DFT results

crystal, space group, case, method, remark, result, experimental value
fcc copper, -, -, r2SCAN meta-GGA, -, lattice parameter a 3.576 Å, a = 3.615 Å (fcc)
amorphous InGaZnO4 of low density (5.53 g/cm³), -, "O atom (bonded to 2 In and 1 Ga; 3.78 Å from the defect) at an O vacancy holding one H (charge -1; as H on metal; the missing O was bonded to 4 In; nearest metals In at 1.9 Å, In at 2.0 Å, In at 2.5 Å, In at 2.7 Å and Ga at 3.6 Å)", r2SCAN meta-GGA, "not checked against measurements; a learned potential made the glass; metals trap two of the electrons, and in HSE06 such forms are almost never as stable as charge +1; includes a lasting rearrangement of the glass; without the cell's charged background, about 0.2 eV higher per unit of positive charge; with the core hole its sign may differ", initial-state O 1s binding energy relative to the average for oxygen in the defect-free film -0.10 eV; initial-state ΔBE(O 1s) vs. the same atom without the defect -0.49 eV, -
"atomic Cl adsorbed on fluorinated α-Al2O3(1-102), with 8.2 terminal F and 8.2 bridging F per nm²", -, coverage 0.82 per nm², ωB97M-V//r²SCAN+rVV10, "not checked against measurements; the surface is metastable, as it has a lower form; a bond of the surface opens", E_ad (negative values indicate attraction to the surface) -0.57 eV; E_ad referenced to 0.5 Cl₂ 0.68 eV, -
gas-phase dissociation BH3(NCMe) → BH3 + MeCN, -, NCMe: acetonitrile, PBE0-D3(BJ)//ωB97X-D3(BJ), not checked against measurements, bond dissociation energy (BDE) at 0 K 1.05 eV, -
pair of neutral N and Sc atoms in vacuum, -, "lowest electronic state found, unrestricted calculation", scalar-relativistic r²SCAN, -, N_α − N_β at R = 0.1 Å 2; N_α − N_β at R = 0.6 Å 2; N_α − N_β at R = 0.7 Å 2; N_α − N_β at R = 1.1 Å 0.00; N_α − N_β at R = 1.2 Å 0.00; N_α − N_β at R = 1.3 Å 0.00, -
"hydroxylated monoclinic HfO2(-111), with 2.3 terminal OH and 2.3 bridging OH per nm²", -, "surface Hf atom (bonded to 6 O, and to N of the adsorbate; 1.8 Å below the adsorbate-free surface's top heavy atom) beside intact adsorbed 1,2,4-triazole, coverage 0.76 per nm²", r²SCAN+rVV10, -, smallest bond length d(Hf–O) 2.06 Å; length of the longest hafnium–oxygen bond 2.23 Å; d(Hf–N_ads) 2.34 Å, -
titanium disilicide (TiSi₂), Fddd, "Ag at the Ti position, Δμ_i ≤ 0 and vacancy E_f ≥ 0 as the only bounds on the rich limits, no limits from other compounds", optB86b-vdW on r²SCAN geometries, not checked against measurements, "defect formation energy of dissolved Ag, Ti-rich chemical potentials, bulk Ag reference 3.41 eV; defect formation energy of dissolved Ag, Si-rich chemical potentials, bulk Ag reference 1.76 eV", -
amorphous InGaZnO_x (In/Ga/Zn molar ratio 1/3/6), -, "O atom (bonded to 1 Ga and 2 Zn; 3.00 Å from the defect) at an O vacancy (charge 0; the missing O was bonded to 2 Ga and 2 Zn; nearest metals Ga at 1.4 Å, Ga at 1.6 Å, Zn at 2.1 Å, Zn at 2.5 Å and Zn at 3.3 Å)", HSE06 on r²SCAN geometries, such values missed their lab check; a learned potential made the glass, electric quadrupole coupling constant C_Q of the O-17 nucleus 4.67 MHz, -
wurtzite GaN, P63mc, "interstitial O, charge -2, atom: Ga with 1 O at 1.89 Å and 4 N at 2.02 to 2.05 Å, 1.9 Å from the defect", r2SCAN meta-GGA, -, QTAIM atomic charge of Ga in the ground state 1.70 e; Δq_Bader(Ga) relative to the pristine bulk 0.09 e, -
Ru(0001) with one hcp-bound O atom per four top-layer Ru atoms (2×2 periodicity), -, "C atom (in C6H18N3Ti; bonded to 3 H and N; one of 6 alike) of the adsorbed product of the step Ti(NMe2)4 → Ti(NMe2)3* + NMe2*, 0.99 nm⁻² coverage", RPBE ΔSCF on r²SCAN+rVV10 geometries, "its lab check passed, but had no case like this; the product may have lower forms; the hole is probably overscreened in this small cell; a charge-transfer final state, so the main line may lie higher", C 1s core-level binding energy relative to E_F (calibrated against one experimental peak) 286.01 eV, -
tantalum nitride (TaN), P6̄m2, "Si diffusion via vacancies, Ta-substitutional, in a pair with V_Ta, rich limits at Δμ_i = 0 or zero vacancy formation energy, whichever is reached first, without other compounds", RPBE on r²SCAN geometries, the same calculation in r2SCAN missed its lab check; a structure wasn't relaxed in its final electronic state; diffusion in real samples may be far faster, "E_a for diffusion, equilibrium c_v, Ta-rich 5.46 eV; E_a for diffusion, equilibrium c_v, N-rich 3.57 eV", -
c-silicon, -, "As–vacancy pair, lowest-energy configuration for each charge state", HSEsol, the spin is unsure, "relaxation volume for q = -1, E_F at the VBM -23.7 Å3; Ω_rel for q = -1 with E_F at the conduction-band minimum -21.0 Å3; lowest (most negative or least positive) strain derivative of the formation energy among defect orientations, (001) biaxial tension, charge state -1, Fermi level at the valence band maximum 94 meV/%; largest (most positive) strain derivative of the formation energy among defect orientations, (001) biaxial tension, charge state -1, Fermi level at the valence band maximum 229 meV/%; strain derivative of the defect formation energy for uniaxial stress along [110] (tensile strain positive), charge state -1, E_F at the VBM, minimum over defect orientations 14 meV/%; max. dE_f/dε over orientations (uniaxial stress ∥ [110], tensile ε > 0, q = -1, E_F = E_VBM) 199 meV/%", -
clean GaN:Sc (101̄0) (one Sc on the closest like outermost-layer site not bonded to the site of interest), -, "reaction NH3(g) → NH2* + H* (dissociative adsorption; NH2 goes to the Ga atom and H to the N atom) at two bonded surface atoms (bare Ga and bare N), lateral cell area of 1.32 nm²", RPBE//r²SCAN+rVV10, not checked against measurements; the adsorbed state is at another site, "energy of adsorption before reaction, with negative values for bound states -1.00 eV", -
interstitial H in non-crystalline In₂O₃, -, "180-atom cell, configuration 6, Fermi energy at the conduction band edge, ½H₂ reference", HSE06 hybrid DFT, "a learned potential made the glass; the activation energy is too high, to judge by measurements", "E_f + E_m (lowest formation energy, long-range migration barrier), q = +1 -0.23 eV", -
bare TiN(100), -, "surface Ti atom (bonded to H and 5 N; 0.1 Å above the adsorbate-free surface's top heavy atom) beside reacted HBr (split into Br (on Ti) and H (on Ti)), coverage 0.86 per nm²", RPBE ΔSCF on r²SCAN+rVV10 geometries, "its lab check passed, but had no case like this; other products may be lower", Ti 2p3/2 CLS relative to the substrate component 0.19 eV, -
O on S's site beside a vacancy of S across the layer in free-standing monolayer 2H-MoS₂, -, -, HSE06 hybrid DFT, a charge is only barely stable; such values missed their lab check, (+/0) thermodynamic transition level above the valence band edge 0.07 eV; (+/0) thermodynamic transition level below the conduction band edge 2.15 eV; (+1/0) transition level referenced to vacuum -6.31 eV, -
amorphous SiO₂ surface model (OH coverage = 4.1 nm⁻²), -, "band of the antisymmetric Si-H stretch of SiH3 bonded to O (one mode per cell) at the reacting site before the step O-H* + O-SiH3* → (O)2SiH2* + H2 (earlier: SiH3(NiPr2) binds at O-H and loses NiPr2 as HNiPr2), A_cell = 1.5 nm²", rev-vdW-DF2, "such values missed their lab check in r2SCAN+rVV10; one small patch, and a learned potential made the glass", vibrational frequency in the harmonic approximation 2195 cm^-1, -
ClF₃ adsorbed on a bare CoSi₂(111) slab with a Si-Co-Si surface trilayer, -, "coverage 0.91 per nm², reacted: split into Cl (on Si) and 3 × F (on Si), 3 Cl-F bonds opened", r²SCAN+rVV10, "not checked against measurements; distant slab atoms move, so it may depend on the cell's size", "energy of reactive adsorption from the gas phase, negative for exothermic adsorption -13.34 eV", -
gaseous LaCl2, -, name: lanthanum dichloride, CCSD(T)//ωB97X-D3(BJ), -, vertical IP 6.03 eV, -
gaseous BeBr, -, name: beryllium monobromide, PBE0-D3(BJ)//ωB97X-D3(BJ), not checked against measurements, vertical IP 8.72 eV; adiabatic ionisation energy 8.63 eV; vertical electron affinity 1.02 eV; adiabatic EA 1.14 eV; VDE of the anion 1.35 eV, -
NiSi, Pnma, "N trapped at a vacancy of Si, N next to 2 Si and 2 Ni, one Ni atom moved from its own site to a site of Si", r2SCAN meta-GGA, not checked against measurements, binding energy of interstitial nitrogen to the vacancy excluding ZPE (positive for attraction) 0.68 eV; ZPE-corrected binding energy of interstitial nitrogen to the vacancy (positive for attraction) 0.67 eV, -
Zn/Hf co-substituted wurtzite AlN with cation-site fractions of 16.7% Zn and 16.7% Hf, -, "(0001) film, -3% epitaxial strain, one Al₃₂Zn₈Hf₈N₄₈ SQS supercell", HSE06 on r²SCAN+rVV10 geometries, this method missed its lab check, calculated VBM–CBM gap (counting any defect levels) 2.9 eV, -
scandium-doped wurtzite GaN (45.8% of cation sites), -, "unstressed, one Ga₂₆Sc₂₂N₄₈ SQS, uniform polarity inversion across the flat-layer hexagonal state", r²SCAN+rVV10, -, volume per cation at the transition state 23.98 Å3; saddle-point c/a ratio 1.286; calculated VBM–CBM gap (at the transition state) 2.0 eV, -
*CH₃C(O)CHCCH → *CH₃CCHCCH + *O over Mo(321), -, -, rev-vdW-DF2, -, d(C–O) at the transition state for the bond being cleaved 1.70 Å; magnitude of the TS imaginary frequency with the slab atoms held fixed 417 cm^-1; net adsorbate charge at the transition state from Bader analysis -2.35 e; zero-point vibrational energy correction to the forward reaction barrier -0.12 eV, -
gas-phase dissociative ionization e⁻ + SiMe2F → SiMeF⁺ + CH3 + 2 e⁻, -, -, CCSD(T)//ωB97X-D3(BJ), not checked against measurements, thermochemical threshold at 0 K 11.16 eV, -
β-silicon nitride, -, "Si on the N site neighboring H at an interstitial site, charge +1, spin 1/2, on the N site with 3 Si at a mean 1.74 Å, about Cs symmetry, nucleus: Si with 1 H at 1.47 Å and 3 Si at 2.19 to 2.36 Å, part of the defect and with the most spin", DD-PBE0 on HSE06 geometries, this charge is never the stable one, N↑ − N↓ in the atom's Voronoi cell 0.380 electrons, -
aqueous germanium–germanium bond oxidation in the GeF₃–GeH₃ cluster model of Ge with peracetic acid as the oxidant, -, multistep oxidation in 1 M etchant with 3 extra explicit solvent waters, ωB97M-V/SMD//B3LYP-D4, this method missed its lab check, "electronic energy of the fourth transition state relative to the separated reactants (Ge-O forms, Ge-O breaks, O-O breaks and H transfer) 27.4 kJ/mol; electronic energy of the product complex relative to the isolated reactants -450.3 kJ/mol", -
the gas-phase reaction AlH3(NMe3) + NH3 → AlH2(NH2)(NMe3) + H2, -, -, CCSD(T)//PBE0-D3(BJ), not checked against measurements, enthalpy of reaction at 298 K -68.4 kJ/mol, -
gas-phase reaction LiI → Li + I, -, -, ωB97M-V//PBE0-D3(BJ), not checked against measurements, bond-breaking enthalpy at 298 K 335.1 kJ/mol; Gibbs free energy of reaction at 298 K and 1 bar 309 kJ/mol; Gibbs free energy of reaction at 500 K and 1 bar 291 kJ/mol; Gibbs free energy of reaction at 700 K and 1 bar 273 kJ/mol, -
"aqueous conversion of [Au(C2H3N3)(OH)] (linear, singlet, ligand bound by 1 ring N, protonated at ring N) to [Au(C2H2N3)(H2O)] (linear, singlet, ligand bound by 1 ring N)", -, "balanced by liquid water; ligand, in any protonation state: 1,2,4-triazole", LC-ωPBE-D3(BJ)/SMD//B3LYP-D4 with no outer waters, not checked against measurements, ΔG°(25 °C) 10.7 kJ/mol, -
"HfO₂:Te (Pca2₁, Te on 6.25% of cation sites)", -, "unstressed, disorder represented by a single Hf₃₀Te₂O₆₄ quasirandom cell", DFT-LDA, not checked against measurements, Hill-averaged bulk modulus 230 GPa; shear modulus G (VRH) 115 GPa, -
dissociation of HfHF₃ into HfHF₂ and F in the gas phase, -, -, B2GP-PLYP-D3(BJ)//ωB97X-D3(BJ), not checked against measurements, bond dissociation energy (BDE) at 0 K 7.12 eV, -